DFT results

- Rb2Li2HgCdS4 (P-4m2): DFT-r2SCAN density 4.25 g/cm³, energy above competing phases 3 meV/atom, cohesive energy 2.93 eV/atom
- Ho8Bi3O8Te (C2/m): DFT-r2SCAN density 9.36 g/cm³, energy above competing phases 12 meV/atom, states at Fermi level 0.08 per eV per atom
- YTiRuO6 (Pmn21): DFT-r2SCAN density 5.42 g/cm³, energy above competing phases -24 meV/atom, cohesive energy 6.24 eV/atom
- In2IF2 (I4/mmm): r2SCAN+rVV10 density 6.13 g/cm³, cohesive energy 3.26 eV/atom, states at Fermi level 0.413 per eV per atom
- WMoTe4 (P-6m2): r2SCAN+rVV10 density 8.48 g/cm³, energy above competing phases 16 meV/atom, cohesive energy 4.23 eV/atom
- TaVC2 (R-3m): DFT-r2SCAN density 10.49 g/cm³, energy above competing phases 62 meV/atom, states at Fermi level 0.35 per eV per atom
- AlSi2C2N (R3m): DFT-r2SCAN density 3.24 g/cm³, energy above competing phases 36 meV/atom, cohesive energy 6.20 eV/atom
- Ni3PdPt2O9 (P-3): r2SCAN+U density 8.61 g/cm³, energy above competing phases 7 meV/atom